## Cu$_{3}$AsSe$_{2}$S$_{2}$ (C2)
r2SCANh results
calculated band gap: 0.4 eV

## RuC$_{4}$O$_{4}$ (Ibam)
HSE06 hybrid DFT results
calculated band gap: 3.1 eV

## Cu$_{2}$CdSiTeSe$_{3}$ (Cm)
HSE06 hybrid DFT results
calculated band gap: 1.4 eV

## Na$_{2}$Mg$_{3}$SnS$_{6}$ (C2/m)
HSE06 hybrid DFT results
calculated band gap: 2.5 eV

## ordered Cu$_{2}$MgGeTe$_{3.75}$Se$_{0.25}$ (Cm)
HSEsol results
calculated band gap: 1.0 eV

## LiInSe2 (Pna21)
HSE06 hybrid DFT results
calculated band gap: 2.6 eV
experiment: band gap 2.86 eV (orthorhombic, direct)

## ZnMnTeO$_{6}$ (P-31c)
r2SCAN meta-GGA results
calculated band gap: 2.4 eV

## Ta$_{2}$Pd$_{3}$ (I4/mmm)
r2SCAN meta-GGA results
calculated band gap: 0.0 eV